DFT results

We ran r2SCAN shifted to the HSE06 gap on Na3CrN3 [Cmc2_1] and found that its refractive index at long wavelengths is 2.57, its electronic permittivity is 6.61, its refractive index at 589 nm is 2.84, its birefringence at long wavelengths is 0.387, its birefringence at 589 nm is 0.813 and its onset of direct absorption at 1 per μm is 1.66 eV.